Calculated properties

When an In atom (neighbours O at 2.09, 2.16, 2.19, 2.23 and 2.32 Å; H at 1.87 Å; nearest metal In at 3.00 Å; 1.87 Å from the defect) at interstitial H (charge -1; as H on metal; nearest metals In at 1.9 Å, In at 1.9 Å, In at 2.5 Å, In at 3.1 Å and In at 3.4 Å) in amorphous ternary oxide containing indium and zinc in a mole ratio of 2 to 1 is calculated with HSE06 ΔSCF on r2SCAN geometries (remark: not checked against measurements; a learned potential made the glass; the structure isn't a minimum in HSE06; usually not the lowest form at this charge; includes a lasting rearrangement of the glass; without the cell's charged background, about 0.2 eV higher per unit of positive charge), the core-level In 3d binding-energy shift (relative to its element's mean in the defect-free film) is -0.03 eV.

We ran HSE06 ΔSCF on r2SCAN geometries on a metal with a share of the trapped electrons at an O vacancy (charge 0) in amorphous phase of In-Ga-Zn-O with 2:1:1 cation stoichiometry (remark: not checked against measurements; a learned potential made the glass; some sites may ionize in a larger cell; some sites include a lasting rearrangement of the glass) and found that its core-level In 3d binding-energy shift (relative to its element's mean in the defect-free film, mean over 35 sites where that is In) is -0.33 eV, its core-level In 3d binding-energy shift (relative to its element's mean in the defect-free film, lowest of 35 sites where that is In) is -1.03 eV, its core-level In 3d binding-energy shift (relative to its element's mean in the defect-free film, highest of 35 sites where that is In) is 0.13 eV, its scatter (1σ) of the core-level In 3d binding-energy shift (over 35 sites where that is In) is 0.27 eV and its core-level In 3d binding-energy shift (relative to its element's mean in the defect-free film, mean over the 20 sites where it's bonded to 4 O) is -0.28 eV.

We ran HSE06 ΔSCF on r2SCAN geometries on an In atom (with a share of the trapped electrons; neighbours O at 2.21, 2.25, 2.30, 2.31 and 2.32 Å; nearest metal Ga at 2.75 Å; 1.69 Å from the defect) at an O vacancy with one H 2.3 Å away (charge -1; as H on metal; the missing O was bonded to 1 In, 2 Ga and 1 Zn; the metals nearest to the vacant site are Ga at 1.6 Å, In at 1.7 Å, Ga at 2.5 Å, Zn at 2.6 Å and In at 3.7 Å) in amorphous phase of In-Ga-Zn-O with 1:2:1 cation stoichiometry (remark: not checked against measurements; a learned potential made the glass; metals trap two of the electrons, and in HSE06 such forms are almost never as stable as charge +1; without the cell's charged background, about 0.2 eV higher per unit of positive charge) and found that its core-level In 3d binding-energy shift (relative to its element's mean in the defect-free film) is -0.49 eV.

When an In atom (neighbours O at 2.11, 2.11, 2.13, 2.19, 2.21 and 2.46 Å; nearest metal Ga at 2.94 Å) in amorphous In-Ga oxide (In:Ga = 1:5) (defect-free, quenched sample 6) is calculated with r2SCAN ΔSCF (remark: not checked against measurements; a learned potential made the glass), the core-level In 3d binding-energy shift (relative to its element's mean in the defect-free film) is -0.03 eV.

We ran PBEsol ΔSCF on r2SCAN geometries on the vacancy-zinc pair (V_As–Zn_Ga) in CuAu-type InGaAs2 (In and Ga in alternate (001) planes (the real alloy is mostly random), charge 0, atom: In with 3 As at 2.69 to 2.75 Å and 1 In at 3.03 Å, 2.1 Å from the defect) (remark: such values missed their lab check, which had only other elements; one k-point can split like atoms by about 0.3 eV) and found that its core-level In 3d binding-energy shift (relative to the perfect crystal) is -0.05 eV.

When an In atom (with a share of the trapped electrons; neighbours O at 2.31, 2.39, 2.41 and 2.45 Å; nearest metal Ga at 3.32 Å; 2.78 Å from the defect) at interstitial H (charge -1; as a hydroxyl; nearest metals Zn at 2.4 Å, Ga at 2.6 Å, In at 2.7 Å, In at 2.8 Å and Ga at 3.0 Å) in amorphous phase of In-Ga-Zn-O with 2:3:1 cation stoichiometry is calculated with HSE06 ΔSCF on r2SCAN geometries (remark: not checked against measurements; a learned potential made the glass; it may ionize in a larger cell; metals trap two of the electrons, and in HSE06 such forms are almost never as stable as charge +1; without the cell's charged background, about 0.2 eV higher per unit of positive charge), the core-level In 3d binding-energy shift (relative to its element's mean in the defect-free film) is -1.17 eV.

We ran r2SCAN ΔSCF on O on P's site next to Sn on In's site in zinc-blende InP (F-43m) (charge 0, atom: In with 1 O at 2.17 Å and 3 P at 2.55 to 2.59 Å, 2.2 Å from the defect) (remark: such values missed their lab check, which had only other elements; one k-point can split like atoms by about 0.3 eV) and found that its core-level In 3d binding-energy shift (relative to the perfect crystal) is 0.18 eV, its initial-state part of the In 3d shift (relative to the perfect crystal) is 0.06 eV and its final-state (screening) part of the In 3d shift (relative to the perfect crystal) is 0.12 eV.

When an In atom (neighbours O at 2.10, 2.20, 2.20, 2.20 and 2.39 Å; H at 1.89 Å; nearest metal In at 3.04 Å; 1.89 Å from the defect) at an O vacancy holding one H (charge +1; as H on metal; the missing O was bonded to 3 In and 1 Ga; nearest metals In at 2.1 Å, In at 2.1 Å, Ga at 2.4 Å, In at 2.6 Å and In at 3.6 Å) in amorphous ternary oxide containing indium and gallium in a mole ratio of 3 to 1 is calculated with r2SCAN ΔSCF (remark: not checked against measurements; a learned potential made the glass; without the cell's charged background, about 0.2 eV higher per unit of positive charge), the core-level In 3d binding-energy shift (relative to its element's mean in the defect-free film) is 0.33 eV.

We ran LAK ΔSCF on r2SCAN geometries on an In atom (with a share of the trapped electrons; neighbours O at 2.05, 2.20 and 2.29 Å; H at 1.79 Å; nearest metal In at 2.85 Å; 1.79 Å from the defect) at an O vacancy with one H 2.9 Å away (charge -1; as H on metal; the missing O was bonded to 3 In; the metals nearest to the vacant site are In at 1.9 Å, In at 1.9 Å, In at 2.0 Å, Zn at 2.9 Å and Ga at 3.5 Å) in InGaZnO4 (amorphous, quench rate = 3 K/ps) (remark: not checked against measurements; a learned potential made the glass; metals trap two of the electrons, and in HSE06 such forms are almost never as stable as charge +1; includes a lasting rearrangement of the glass; without the cell's charged background, about 0.2 eV higher per unit of positive charge) and found that its core-level In 3d binding-energy shift (relative to its element's mean in the defect-free film) is -0.28 eV.

When an In atom (bonded to 5 O at 2.01 to 2.15 Å; 3.8 Å from the defect's centre; 4.8 Å into the amorphous InGaZnO4 from the interface) at interstitial O (charge 0; 3.2 Å into the amorphous InGaZnO4 from the interface) in a stack of a-SiO2/a-InGaZnO4 stack is calculated with r2SCAN ΔSCF on HSE06 geometries (remark: atoms' shifts narrowly missed their lab check; one small model of the interface; includes a wider rearrangement of the stack), the core-level In 3d binding-energy shift (relative to the same atom without the defect) is -0.02 eV.

When an In atom (with a share of the trapped electrons; neighbours O at 2.21, 2.22, 2.24, 2.29 and 2.49 Å; nearest metal In at 2.99 Å; 1.98 Å from the defect) at an O vacancy with one H 2.5 Å away (charge -1; as H on metal; the missing O was bonded to 3 In; the metals nearest to the vacant site are In at 1.7 Å, In at 2.0 Å, In at 2.5 Å, In at 3.3 Å and In at 4.0 Å) in amorphous In2O3 is calculated with r2SCAN ΔSCF (remark: not checked against measurements; a learned potential made the glass; it may ionize in a larger cell; metals trap two of the electrons, and in HSE06 such forms are almost never as stable as charge +1; without the cell's charged background, about 0.2 eV higher per unit of positive charge), the core-level In 3d binding-energy shift (relative to its element's mean in the defect-free film) is -0.14 eV.

When an In atom (neighbours O at 2.04, 2.11, 2.22 and 2.23 Å; H at 1.84 Å; nearest metal In at 3.14 Å; 1.84 Å from the defect) at an O vacancy with one H 2.5 Å away (charge -1; as H on metal; the missing O was bonded to 2 In, 1 Ga and 1 Zn; the metals nearest to the vacant site are In at 1.8 Å, In at 1.9 Å, In at 2.7 Å, In at 3.3 Å and Ga at 3.6 Å) in amorphous phase of In-Ga-Zn-O with 5:1:3 cation stoichiometry is calculated with r2SCAN ΔSCF (remark: not checked against measurements; a learned potential made the glass; it may ionize in a larger cell; metals trap two of the electrons, and in HSE06 such forms are almost never as stable as charge +1; without the cell's charged background, about 0.2 eV higher per unit of positive charge), the core-level In 3d binding-energy shift (relative to its element's mean in the defect-free film) is -0.04 eV.

We ran r2SCAN ΔSCF on an In atom (neighbours O at 2.09, 2.12, 2.15, 2.24, 2.28 and 2.30 Å; nearest metal Ga at 3.01 Å) in amorphous phase of In-Ga-Zn-O with 3:2:1 cation stoichiometry (quenched sample no. 4, free of defects) (remark: not checked against measurements; a learned potential made the glass) and found that its core-level In 3d binding-energy shift (relative to its element's mean in the defect-free film) is -0.14 eV.

We ran LAK ΔSCF on r2SCAN geometries on an In atom (neighbours O at 2.10, 2.11, 2.23 and 2.51 Å; H at 1.79 Å; nearest metal In at 3.30 Å; 1.79 Å from the defect) at interstitial H (charge -1; as H on metal; nearest metals In at 1.8 Å, Ga at 2.3 Å, In at 2.9 Å, In at 2.9 Å and In at 3.7 Å) in amorphous phase of In-Ga-Zn-O with 10:1:1 cation stoichiometry (remark: not checked against measurements; a learned potential made the glass; usually not the lowest form at this charge; without the cell's charged background, about 0.2 eV higher per unit of positive charge) and found that its core-level In 3d binding-energy shift (relative to its element's mean in the defect-free film) is -0.33 eV.

When an In atom (with a share of the trapped electrons; neighbours O at 2.08, 2.14, 2.31 and 2.39 Å; nearest metal Zn at 2.51 Å; 3.5 Å from the defect) at interstitial H (charge -1; as a hydroxyl; nearest metals Zn at 2.5 Å, In at 2.6 Å, In at 2.8 Å, Zn at 2.8 Å and In at 3.5 Å) in amorphous In-Zn oxide (In:Zn = 1:1) is calculated with HSE06 ΔSCF on r2SCAN geometries (remark: not checked against measurements; a learned potential made the glass; it may ionize in a larger cell; metals trap two of the electrons, and in HSE06 such forms are almost never as stable as charge +1; includes a lasting rearrangement of the glass; without the cell's charged background, about 0.2 eV higher per unit of positive charge), the core-level In 3d binding-energy shift (relative to its element's mean in the defect-free film) is -0.50 eV.

When an In atom (with a share of the trapped electrons; neighbours O at 2.17, 2.28, 2.36, 2.36 and 2.37 Å; nearest metal In at 2.85 Å; 2.47 Å from the defect) at interstitial H (charge -1; as a hydroxyl; nearest metals Zn at 2.3 Å, In at 2.5 Å, Zn at 2.5 Å, In at 2.7 Å and In at 3.0 Å) in amorphous In-Ga-Zn oxide (In:Ga:Zn = 3:1:1) is calculated with HSE06 ΔSCF on r2SCAN geometries (remark: not checked against measurements; a learned potential made the glass; metals trap two of the electrons, and in HSE06 such forms are almost never as stable as charge +1; without the cell's charged background, about 0.2 eV higher per unit of positive charge), the core-level In 3d binding-energy shift (relative to its element's mean in the defect-free film) is 0.04 eV.

When an In atom (with a share of the trapped electrons; neighbours O at 2.12, 2.28, 2.34, 2.38 and 2.43 Å; nearest metal Zn at 2.77 Å; 2.74 Å from the defect) at interstitial H (charge -1; as a hydroxyl; nearest metals Zn at 2.5 Å, In at 2.5 Å, Zn at 2.5 Å, Zn at 2.6 Å and In at 2.7 Å) in amorphous phase of In-Ga-Zn-O with 2:1:3 cation stoichiometry is calculated with r2SCAN ΔSCF (remark: not checked against measurements; a learned potential made the glass; it may ionize in a larger cell; metals trap two of the electrons, and in HSE06 such forms are almost never as stable as charge +1; without the cell's charged background, about 0.2 eV higher per unit of positive charge), the core-level In 3d binding-energy shift (relative to its element's mean in the defect-free film) is -0.82 eV.

We ran HSE06 ΔSCF on r2SCAN geometries on an In atom (with a share of the trapped electrons; neighbours O at 2.07, 2.18, 2.41, 2.46 and 2.55 Å; nearest metal In at 2.94 Å; 3.82 Å from the defect) at interstitial H (charge -1; as a hydroxyl; nearest metals Zn at 2.5 Å, Zn at 2.5 Å, Zn at 2.5 Å, Zn at 2.8 Å and Ga at 3.2 Å) in amorphous In-Ga-Zn oxide (In:Ga:Zn = 1:1:4) (remark: not checked against measurements; a learned potential made the glass; it may ionize in a larger cell; metals trap two of the electrons, and in HSE06 such forms are almost never as stable as charge +1; without the cell's charged background, about 0.2 eV higher per unit of positive charge) and found that its core-level In 3d binding-energy shift (relative to its element's mean in the defect-free film) is -0.76 eV.

We ran HSE06 ΔSCF on r2SCAN geometries on an In atom (neighbours O at 2.08, 2.10, 2.13, 2.19, 2.35 and 2.36 Å; nearest metal Ga at 3.16 Å) in amorphous ternary oxide containing indium and gallium in a mole ratio of 2 to 1 (quenched sample no. 4, free of defects) (remark: not checked against measurements; a learned potential made the glass) and found that its core-level In 3d binding-energy shift (relative to its element's mean in the defect-free film) is -0.26 eV.

When an In atom (neighbours O at 2.08, 2.09, 2.12, 2.17 and 2.19 Å; nearest metal Zn at 3.26 Å; 2.47 Å from the defect) at an O vacancy (charge +2; the missing O was bonded to 3 In; nearest metals In at 2.5 Å, In at 2.6 Å, In at 2.6 Å, In at 3.4 Å and In at 3.4 Å) in amorphous In-Zn oxide (In:Zn = 5:1) is calculated with HSE06 ΔSCF on r2SCAN geometries (remark: not checked against measurements; a learned potential made the glass; without the cell's charged background, about 0.2 eV higher per unit of positive charge), the core-level In 3d binding-energy shift (relative to its element's mean in the defect-free film) is 0.29 eV.

When an In atom (with a share of the trapped electrons; neighbours O at 2.11, 2.21, 2.29 and 2.35 Å; nearest metal Zn at 2.64 Å; 1.54 Å from the defect) at an O vacancy (charge 0; the missing O was bonded to 2 In and 2 Zn; nearest metals In at 1.5 Å, Zn at 1.9 Å, Zn at 2.4 Å, In at 2.5 Å and Zn at 2.9 Å) in amorphous ternary oxide containing indium and zinc in a mole ratio of 1 to 2 is calculated with r2SCAN ΔSCF (remark: not checked against measurements; a learned potential made the glass; includes a lasting rearrangement of the glass), the core-level In 3d binding-energy shift (relative to its element's mean in the defect-free film) is -0.32 eV.

We ran HSE06 ΔSCF on an In atom (bonded to 5 O at 2.05 to 2.15 Å; 2.3 Å from the defect's centre; 2.1 Å into the amorphous InGaZn4O7 from the interface) at an O vacancy (charge +2; 1.4 Å into the amorphous InGaZn4O7 from the interface) in a stack of amorphous Al2O3 on amorphous InGaZn4O7 (remark: atoms' shifts narrowly missed their lab check; one small model of the interface) and found that its core-level In 3d binding-energy shift (relative to the same atom without the defect) is 0.73 eV.

When an In atom (neighbours O at 2.06, 2.10, 2.11, 2.11 and 2.28 Å; nearest metal Zn at 2.99 Å; 2.26 Å from the defect) at an O vacancy (charge +2; the missing O was bonded to 4 In; nearest metals In at 2.3 Å, In at 2.5 Å, In at 2.6 Å, Zn at 3.2 Å and In at 3.4 Å) in amorphous phase of In-Ga-Zn-O with 4:2:3 cation stoichiometry is calculated with LAK ΔSCF on r2SCAN geometries (remark: not checked against measurements; a learned potential made the glass; without the cell's charged background, about 0.2 eV higher per unit of positive charge), the core-level In 3d binding-energy shift (relative to its element's mean in the defect-free film) is -0.10 eV.

When an In atom (bonded to 4 O at 2.01 to 2.18 Å; 2.4 Å from the defect's centre; 1.5 Å into the amorphous InGaZnO4 from the interface) at an O vacancy (charge 0; 2.4 Å into the amorphous InGaZnO4 from the interface) in a stack of a-HfO2/a-InGaZnO4 stack is calculated with r2SCAN ΔSCF on HSE06 geometries (remark: atoms' shifts narrowly missed their lab check; one small model of the interface; includes a wider rearrangement of the stack; atoms move off their sites), the core-level In 3d binding-energy shift (relative to the same atom without the defect) is 0.03 eV.

When an In atom (neighbours O at 2.09, 2.11, 2.16 and 2.25 Å; H at 1.77 Å; nearest metal In at 3.21 Å; 1.77 Å from the defect) at interstitial H (charge -1; as H on metal; nearest metals In at 1.8 Å, Zn at 2.0 Å, In at 2.6 Å, Ga at 3.0 Å and Ga at 3.2 Å) in amorphous phase of In-Ga-Zn-O with 4:1:1 cation stoichiometry is calculated with r2SCAN ΔSCF (remark: not checked against measurements; a learned potential made the glass; usually not the lowest form at this charge; without the cell's charged background, about 0.2 eV higher per unit of positive charge), the core-level In 3d binding-energy shift (relative to its element's mean in the defect-free film) is 0.21 eV.

When an In atom (neighbours O at 2.12, 2.17, 2.20, 2.21 and 2.27 Å; H at 1.87 Å; nearest metal Zn at 2.92 Å; 1.87 Å from the defect) at interstitial H (charge -1; as H on metal; nearest metals In at 1.9 Å, In at 2.1 Å, Zn at 2.7 Å, Zn at 2.9 Å and In at 3.1 Å) in amorphous In-Ga-Zn oxide (In:Ga:Zn = 5:1:6) is calculated with HSE06 ΔSCF on r2SCAN geometries (remark: not checked against measurements; a learned potential made the glass; usually not the lowest form at this charge; without the cell's charged background, about 0.2 eV higher per unit of positive charge), the core-level In 3d binding-energy shift (relative to its element's mean in the defect-free film) is -0.19 eV.

When an In atom (with a share of the trapped electrons; neighbours O at 2.16, 2.18, 2.19 and 2.38 Å; nearest metal In at 2.86 Å; 2.07 Å from the defect) at an O vacancy with one H 3.1 Å away (charge -1; as H on metal; the missing O was bonded to 1 In, 1 Ga and 2 Zn; the metals nearest to the vacant site are In at 1.7 Å, In at 2.1 Å, Zn at 2.2 Å, Ga at 2.7 Å and Zn at 3.2 Å) in amorphous In-Ga-Zn oxide (In:Ga:Zn = 1:1:2) is calculated with LAK ΔSCF on r2SCAN geometries (remark: not checked against measurements; a learned potential made the glass; metals trap two of the electrons, and in HSE06 such forms are almost never as stable as charge +1; includes a lasting rearrangement of the glass; without the cell's charged background, about 0.2 eV higher per unit of positive charge), the core-level In 3d binding-energy shift (relative to its element's mean in the defect-free film) is -0.36 eV.

When an In atom (neighbours O at 2.09, 2.12, 2.19 and 2.21 Å; H at 1.86 Å; nearest metal In at 3.33 Å; 1.86 Å from the defect) at an O vacancy holding one H (charge -1; as H on metal; the missing O was bonded to 4 In; nearest metals In at 2.0 Å, In at 2.1 Å, In at 2.3 Å, In at 2.4 Å and In at 3.8 Å) in amorphous In-Ga oxide (In:Ga = 1:1) is calculated with HSE06 ΔSCF on r2SCAN geometries (remark: not checked against measurements; a learned potential made the glass; it may ionize in a larger cell; metals trap two of the electrons, and in HSE06 such forms are almost never as stable as charge +1; without the cell's charged background, about 0.2 eV higher per unit of positive charge), the core-level In 3d binding-energy shift (relative to its element's mean in the defect-free film) is -0.07 eV.

When an In atom (bonded to 5 O at 2.03 to 2.28 Å; 4.2 Å from the defect's centre; 3.1 Å into the amorphous In2O3 from the interface) at an O vacancy with added N (charge +5; 0.4 Å into the amorphous In2O3 from the interface) in a stack of a-HfO2/a-In2O3 stack is calculated with PBEsol ΔSCF on HSE06 geometries (remark: atoms' shifts narrowly missed their lab check; one small model of the interface; includes a wider rearrangement of the stack; an unsure alignment; atoms move off their sites; the passivant doesn't stay bonded at the defect; a lower structure may be missing), the core-level In 3d binding-energy shift (relative to the same atom without the defect) is 0.45 eV, the initial-state part of the In 3d shift (relative to the same atom without the defect) is 0.52 eV and the final-state (screening) part of the In 3d shift (relative to the same atom without the defect) is -0.07 eV.

We ran HSE06 ΔSCF on r2SCAN geometries on a random atom in amorphous phase of In-Ga-Zn-O with 2:1:2 cation stoichiometry (defect-free) (remark: not checked against measurements; a learned potential made the glass) and found that its core-level In 3d binding-energy shift (relative to its element's mean in the defect-free film, mean over 14 sites) is 0.06 eV, its core-level In 3d binding-energy shift (relative to its element's mean in the defect-free film, lowest of 14 sites) is -0.40 eV, its core-level In 3d binding-energy shift (relative to its element's mean in the defect-free film, highest of 14 sites) is 0.51 eV, its scatter (1σ) of the core-level In 3d binding-energy shift (over 14 sites) is 0.25 eV, its core-level In 3d binding-energy shift (relative to its element's mean in the defect-free film, mean over the 8 sites where it's bonded to 5 O) is -0.03 eV and its core-level In 3d binding-energy shift (relative to its element's mean in the defect-free film, mean over the 4 sites where it's bonded to 6 O) is 0.08 eV.

When the vacancy-indium pair (V_N–In_Ga) in wurtzite gallium nitride (charge +3, atom: In with 3 N at 2.05 to 2.07 Å, part of the defect) is calculated with r2SCAN ΔSCF (remark: such values missed their lab check, which had only other elements; less sure, as charge may have moved towards the hole), the core-level In 3d binding-energy shift (relative to In on Ga's site at charge 0) is 1.93 eV and the final-state (screening) part of the In 3d shift (relative to In on Ga's site at charge 0) is -0.20 eV.

We ran LAK ΔSCF on r2SCAN geometries on an In atom (neighbours O at 2.09, 2.10, 2.16, 2.17, 2.27 and 2.60 Å; nearest metal Zn at 3.08 Å) in amorphous phase of In-Ga-Zn-O with 1:4:1 cation stoichiometry (quenched sample no. 4, free of defects) (remark: not checked against measurements; a learned potential made the glass) and found that its core-level In 3d binding-energy shift (relative to its element's mean in the defect-free film) is -0.10 eV.